Simulation summary

Compound, System, Method, Remark, Ta 4f7/2 binding energy shift relative to the substrate peak [eV]
"clean, distorted cubic TaN(100) surface", "surface Ta atom (bonded to 5 N, and to C of the adsorbate; 0.5 Å below the adsorbate-free surface's top heavy atom) beside reacted acetic acid (split into C2H3O (on Ta) and OH (on Ta)), coverage 0.65 × 10¹⁴ cm⁻²", RPBE ΔSCF on r2SCAN+rVV10 geometries, "its lab check passed, but had no case like this; the thin slab distorts; the surface is metastable, as it has a lower form; the slab is probably too thin, so it may be 0.4 eV off; other products may be lower", -0.61